DFT results

DFT (r2SCAN) run on MnAu2Al (P4/mmm), Re substituting for Mn (Re_Mn), substitution level 1/8 (remark: not the ground state; doubtful) finished: lattice constant a = 4.267 Å, lattice constant c = 3.563 Å, mean distance from the doped site to its 12 nearest neighbours = 2.844 Å, change in volume per atom = -0.121 %
DFT (PBEsol) run on WV2O6 (P42/mnm) finished: lattice constant a = 4.630 Å, lattice constant c = 8.606 Å; vs experiment: a = 4.629, c = 8.912 Å (trirutile, X-ray powder diffraction)
DFT (r2SCAN) run on Mg2AgAlTe4 (I-42m) finished: lattice constant a = 6.432 Å, lattice constant c = 12.48 Å
DFT (r2SCAN) run on MgCd2SeTe2 (P3m1), Sb substituting for Te (site 4 of 4), 1 in 12 finished: lattice constant a = 4.490 Å, lattice constant c = 22.19 Å, mean distance from the doped site to its 4 nearest neighbours = 2.760 Å, change in volume per atom = -0.215 %
DFT (r2SCAN) run on HfNbTi3C5 (R3m), Zr substituting for Ti (Zr_Ti) (site 3 of 3), substitution level 1/12 finished: lattice constant a = 3.148 Å, lattice constant c = 38.43 Å, mean distance from the doped site to its 6 nearest neighbours = 2.265 Å, change in volume per atom = 1.403 %
hybrid DFT (HSE06) run on Fr2Tl3I5 (C2/m) finished: lattice constant a = 18.71 Å, lattice constant b = 5.215 Å, lattice constant c = 13.36 Å, density = 5.332 g/cm³, mean distance to the nearest neighbour = 3.573 Å, β of the conventional cell = 126.0 °
DFT (r2SCAN) run on Rh7Pt (Fm-3m), Zn substituting for Pt (Zn_Pt), substitution level 1/4 finished: lattice constant a = 7.626 Å, mean distance from the doped site to its 12 nearest neighbours = 2.688 Å, change in volume per atom = -0.378 %
hybrid DFT (HSE06) run on chalcopyrite silver gallium sulfide (I-42d), In substituting for Ga (In_Ga), dopant: In, 25% finished: lattice constant a = 5.806 Å, lattice constant c = 10.68 Å, mean distance from the doped site to its 4 nearest neighbours = 2.461 Å, change in volume per atom = 3.387 %